Within PBE, AlTaO4 (aluminum orthotantalate) [I-4m2] is found to have a Voigt–Reuss–Hill shear modulus of 72.23 GPa, a Young's modulus (Voigt–Reuss–Hill average) of 191.2 GPa, a c11 of 368.8 GPa, a c12 of 112.2 GPa and a c13 of 122.4 GPa.

HfTi2VN4 [P2/m] was studied in PET-OMat-S (machine-learned potential), where its Voigt–Reuss–Hill shear modulus equals 146.2 GPa, its Young's modulus (Voigt–Reuss–Hill average) equals 369.2 GPa, its Hill-averaged Poisson ratio equals 0.263, its polycrystalline longitudinal elastic wave velocity vl equals 7.582 km s⁻¹, its transverse elastic wave velocity in the polycrystal equals 4.301 km s⁻¹ and its elastic Debye temperature θD equals 660.6 K.

ScTaO4 [P21/c] was studied in SevenNet-l3i5 (machine-learned potential), where its Voigt–Reuss–Hill shear modulus equals 92.29 GPa, its Young's modulus (Voigt–Reuss–Hill average) equals 239.2 GPa, its Hill-averaged Poisson ratio equals 0.296, its polycrystalline longitudinal elastic wave velocity vl equals 6.954 km s⁻¹, its transverse elastic wave velocity in the polycrystal equals 3.744 km s⁻¹ and its elastic Debye temperature θD equals 540.8 K.

Within r2SCAN, CdZn2O3 [P6_3mc] is found to have a Voigt–Reuss–Hill shear modulus of 28.90 GPa, a Young's modulus (Voigt–Reuss–Hill average) of 80.66 GPa, a c11 of 165.3 GPa, a c12 of 103.2 GPa and a c13 of 103.7 GPa.

Within PET-OMat-S (machine-learned potential), NiGa2Te4 [P-42m] is found to have a Voigt–Reuss–Hill shear modulus of 11.51 GPa, a Young's modulus (Voigt–Reuss–Hill average) of 30.68 GPa, a c11 of 40.90 GPa, a c12 of 25.60 GPa, a c13 of 25.84 GPa and a c33 of 39.30 GPa.

Within PET-OMat-S (machine-learned potential), RuIrSi4 [P4/mmm] is found to have a Voigt–Reuss–Hill shear modulus of 46.23 GPa, a Young's modulus (Voigt–Reuss–Hill average) of 127.3 GPa, a c11 of 246.7 GPa, a c12 of 120.7 GPa, a c13 of 149.2 GPa and a c33 of 225.3 GPa.

Within PET-OMAD-S (machine-learned potential), Cd4SSeTe2 [Pm] is found to have a Voigt–Reuss–Hill shear modulus of 14.03 GPa, a Young's modulus (Voigt–Reuss–Hill average) of 38.25 GPa, a Hill-averaged Poisson ratio of 0.363, a polycrystalline longitudinal elastic wave velocity vl of 3.408 km s⁻¹, a transverse elastic wave velocity in the polycrystal of 1.579 km s⁻¹ and an elastic Debye temperature θD of 170.2 K.

As measured, GaAs (F-43m) has a shear modulus of 46.6 GPa and a Young's modulus of 120.4 GPa (zincblende, isotropic polycrystal average). GaAs (gallium monoarsenide) was studied in PET-OMat-S (machine-learned potential), where its Voigt–Reuss–Hill shear modulus equals 38.34 GPa, its Young's modulus (Voigt–Reuss–Hill average) equals 94.52 GPa and its energy relative to wurtzite equals -3.94 meV atom⁻¹.